Calculated properties

TaN (P-6m2), migration of the bromine interstitial, kick-out geometry at rest (Br replaces N, which is ejected), at the highest saddle point of 3D diffusion, nearest neighbours 5 N + 5 Ta, N and Ta host atoms relaxed off their sites by r2SCAN -> Bader charge of Br -0.51 e, Bader volume of Br 14.5 Å³
a-SiO<sub>2</sub> terminated by OSi(CH3)3 (2.1 nm⁻²) and OH (2.1 nm⁻²), Br atom (bonded to Hf; Br-Hf 2.50 Å; one of 2 alike) of intact adsorbed HfBr4, θ = 0.69 nm⁻² by r2SCAN on r2SCAN+rVV10 geometries (remark: one small patch, and a learned potential made the glass; the surface is metastable, as it has a lower form) -> Bader charge of Br (ground state) -0.58 e, Bader charge of Br (with the core hole, counting its charge) 0.10 e, adsorbate's gain of Bader electrons with the core hole (which overstates the charge transfer) 0.11, range of the initial-state Br 3d5/2 shifts over the like atoms (highest less lowest) 0.08 eV